Simulation summary

formula; system; method; remark; Bader charge of Ru (ground state) [e]; Bader charge of Ru (with the core hole, counting its charge) [e]
bare (0001)-oriented ruthenium surface; "surface Ru atom (bonded to 9 Ru, and to Ru of the adsorbate; level with the adsorbate-free surface's top heavy atom; one of 3 alike) beside intact adsorbed (benzene)(1,3-cyclohexadiene)ruthenium, coverage 0.99 per nm²"; r2SCAN on r2SCAN+rVV10 geometries; partly dissociated, with a bond stretched by over 18%; -0.01; -0.31